compound  space group  case  method  remark  isotropic component of the aluminum-27 hyperfine interaction [MHz]  b(²⁷Al) = (A∥ − A_iso)/2 [MHz]
θ-aluminium oxide  C2/m, monoclinic  oxygen–aluminum divacancy, charge -2, spin 1/2, on the Al site with 4 O at a mean 1.77 Å and the O site with 3 Al at a mean 1.83 Å, about Cs symmetry, nucleus: Al with 5 O at 1.85 to 1.99 Å, with the most spin, mean of 2 alike  r2SCAN on HSE06 geometries  the isotropic part lacks core polarization  322  18.9